Calculated properties

r2SCAN gives CrCo8 [I4/mmm] (remark: doubtful: the cells may be in different spin or electronic states, so their differences needn't come from the stated change) a spin polarisation near the Fermi level of -17.45 % and a largest spin moment on one atom of 2.425 μB.
revTPSS gives a neutral H vacancy (site 2 of 2) in Mg2CoH5 [P4/nmm] (32-atom cell) (remark: doubtful: the moment doesn't fit the electron count, so bands are partly filled on this k-mesh) a net spin moment of the cell of 0.884 μB and a largest spin moment on one atom of 0.373 μB.
PBEsol predicts that the (100) surface of SrPd2Sb2 [P4/nmm] (13.9 Å film) has a surface energy of 0.77 J/m2.
r2SCAN+D3(BJ)-ATM gives neutral Sc_In in ordered Sc0.5In0.5N [C2/c] (32 atoms per supercell, pure elements as reference) a formation energy of -4.57 eV.
PBEsol gives ordered Zr0.5Ti0.5N [C2/m] a volume of 10.6 Å³/atom.
PBEsol predicts that Pt2Ag3 [P42/m] (remark: without LO-TO splitting) has a highest zone-center phonon frequency of 190 cm-1.
r2SCAN gives neutral Va_Sr in SrRh2Sn2 [P4/nmm] (30-atom host supercell) a mean outward shift of the defect site's first shell of neighbours of -0.019 Å and a largest shift of a host atom of 0.086 Å.
r2SCAN gives ordered Sn0.25Ge0.75 [I-42d] a lattice constant a of 5.910 Å, a lattice constant c of 11.76 Å, a density of 5.444 g/cm³, a mean distance to the nearest neighbour of 2.515 Å and a shortest distance between two atoms other than H of 2.472 Å.
LDA predicts that neutral H_i in InBi [I4/m] (in the indium-rich limit, using a cell of 24 atoms) has a formation energy of 0.35 eV.
PBEsol gives the (100) face of WPtNi [I4mm] (5.4 Å thick film) a surface energy of 2.81 J/m2.
rVV10 gives a neutral O vacancy in FeAs2O [Pmc21] (32-atom cell) a net spin moment of the cell of 0.000 μB and a largest spin moment on one atom of 2.939 μB.
r2SCAN gives MnFe2Co [Pmm2] a net magnetic moment of 2.68 μB/atom.
r2SCAN+SOC gives TaNbPdS6 [Cm] a density of states within about 0.4 eV of the Fermi level of 0.123 states/eV per atom.
PBEsol predicts that the (001) face of Nb4InTe4Se4 [F-43m] (5.5 Å thick film) has a work function of 4.73 eV.
r2SCAN gives MgIrO4 [P2_1/c] a density of states within about 0.4 eV of the Fermi level of 0.640 states/eV per atom.
PBEsol predicts that the (100) face of LaBiO2Te [I4mm] (4.0 Å thick film) has an ionization energy of 4.52 eV.
TPSS predicts that ordered MgZr0.5Ti0.5O3 [R3] (remark: doubtful: it includes the strain energy of another functional's geometry) has a formation energy of -3.08 eV/atom.
PBEsol predicts that Sn_Pb in a sheet of PbI2 (1-in-12 replacement) has an electron affinity of 3.87 eV.
PBEsol predicts that La2AgBi [P4/mmm] has a density of states within about 0.4 eV of the Fermi level of 0.880 states/eV per atom.
r2SCAN gives Ni5Si [C2/m] a calculated band gap of 0.00 eV.
r2SCAN+SOC predicts that neutral Va_Se (next to 3 Cu and 1 Pd) in PdCu2Se4 [Imma] (28-atom host supercell) has a density of states within about 0.4 eV of the Fermi level of 0.588 states/eV per atom.
PET-MAD-S 1.6 (machine-learned potential) predicts that the (10-10) face of Zr3Ir2AuAl3 [P-62m] (6.3 Å thick film) has a surface energy of 2.24 J/m2.
OFR2 gives Pb substituting for Mn in MnAl12 [Im-3] (1 in 4) a density of states within about 0.4 eV of the Fermi level of 0.377 states/eV per atom.
EV93 predicts that a (11-20)-oriented film of MgCN2 (film thickness ~8 Å) has an ionization energy of 4.89 eV.
r2SCAN+rVV10 predicts that neutral Va_Ir in Fe3Ir [R-3m] (32-atom host supercell) has a density of states within about 0.4 eV of the Fermi level of 0.534 states/eV per atom, a spin polarisation near the Fermi level of -30.99 %, a net spin moment of the cell of 74.51 μB and a largest spin moment on one atom of 3.073 μB.
HSE06 gives the (11-20) face of BaSrPt [P3m1] (4.4 Å thick film) (remark: doubtful: the gap is so narrow that the bands may be crossed or inverted) a calculated band gap of 0.10 eV.
r2SCAN gives neutral Va_Ru in CaRuFeSi2 [I-4m2] (25-atom host supercell) a mean outward shift of the defect site's first shell of neighbours of -0.069 Å and a largest shift of a host atom of 0.147 Å.
LDA gives the (11-20) face of CsO3Cl [R3m] (12.7 Å thick film) (remark: doubtful: it includes the strain energy of another functional's geometry) a surface energy of 0.23 J/m2.
PET-OMAD-S (machine-learned potential) gives BaMg2Au4Zn [R-3m] a formation energy of -0.49 eV/atom.
SCAN+rVV10 gives Cd substituting for Pd in PdSe2 [Pa-3] (1 in 8) a density of states within about 0.4 eV of the Fermi level of 0.521 states/eV per atom.
rev-vdW-DF2 gives a two-dimensional crystal of GeBiSbTe4 [C2/m] (1L) a mean electron effective mass of 0.09 m_e.
r2SCAN+D3(BJ)+SOC gives Sc2PAs [R-3m] a calculated band gap of 0.00 eV.